Computed values

With rev-vdW-DF2, we obtain for manganese on the tin site (MnSn) (site 3 of 4) in SnGe [P3m1, No. 156] (1 out of 16) (remark: doubtful: it includes the strain energy of another functional's geometry) a substitutional energy of 1.30 eV.

Calculations on germanium on the silicon site (GeSi) (next to 3 Hf, 4 Pt and 3 Si) in HfPtSi2 [Pmn21, No. 31] (1 out of 16) with PET-MAD-S 1.6 (machine-learned potential) yield a substitutional energy of 0.55 eV.

Calculations on C substituting for N (site 1 of 2) in beta-Si3N4 [P63/m] (1 in 16) with DFT (PBEsol) yield a substitutional energy of 3.83 eV.

With DFT (PBE), we obtain for Co substituting for Cu in PtCuAl4 [P4/mmm] (1 in 4) (remark: doubtful: it includes the strain energy of another functional's geometry) a substitutional energy of -0.44 eV.

Calculations on In substituting for Ag in NaAg2 [P6/mmm] (1 in 18) with r2SCAN meta-GGA yield a substitutional energy of -0.36 eV.

Calculations on cadmium on the indium site (CdIn) (next to 3 As and 1 P) in In2PAs [R3m, No. 160] (+3% (0001) biaxial strain ({111} of the parent cubic lattice), 1 out of 14 replaced) with PBE+D3 (remark: doubtful: it includes the strain energy of another functional's geometry) yield a substitutional energy of 0.86 eV.

Calculations on aluminum on the zinc site (AlZn) in ZnCo2S4 [I41/amd, No. 141] (1 out of 4) with MACE-MPA-0 (machine-learned potential) yield a substitutional energy of -0.59 eV.

With r2SCAN meta-GGA, we obtain for indium on the mercury site (InHg) in HgZnSTe [R3m, No. 160] (1 out of 7) (remark: doubtful) a substitutional energy of -0.46 eV.

Calculations on antimony on the tellurium site (SbTe) (site 1 of 6) in CdHgZnTe3 [P1, No. 1] (1 out of 18) with r2SCAN meta-GGA (remark: doubtful: it includes the strain energy of another functional's geometry) yield a substitutional energy of 1.41 eV.

With DFT (PBE), we obtain for Ru substituting for Co in B20 CoGe [P213] (1 in 16) a substitutional energy of 0.02 eV.

With SevenNet-l3i5 (machine-learned potential), we obtain for antimony on the silicon site (SbSi) (next to 4 Co and 6 Ni) in CoNi3Si2 [Pmc21, No. 26] (1 out of 8) a substitutional energy of 1.90 eV.

Calculations on chlorine on the tellurium site (ClTe) in Hf2S2SeTe [P3m1, No. 156] (1 out of 4) with r²SCAN+D3(BJ) yield a substitutional energy of -1.28 eV.